Computed values

Within PBE, a neutral O interstitial in δ-Pd2Al3 in P-3m1 (30-atom cell, Pd-rich) (remark: doubtful: it includes the strain energy of another functional's geometry) is found to have an energy of formation of -1.48 eV. The (001) surface of Ta3Ge4Si2 in C2 (13.4 Å film) was studied in r²SCAN, where its theoretical E_gap equals 0.00 eV.